Q: What does r2SCAN+D3(BJ) give for AuNO$_{2}$F$_{6}$ in #10?
A: The ΔH$_{f}$ is -0.89 eV/atom.

Q: What does DFT-PBEsol give for intermetallic Zr$_{2}$Ti$_{3}$Ir in #166?
A: The ΔH$_{f}$ is -0.46 eV/atom.

Task: estimate the WC result for the rubidium iridium fluoride RbIrF$_{6}$ in #166.
Answer: ΔH$_{f}$ -1.94 eV/atom

Q: What does DFT-PBEsol give for intermetallic Li$_{3}$MgSc$_{4}$Pt$_{4}$ in #2?
A: The ΔH$_{f}$ is -0.83 eV/atom.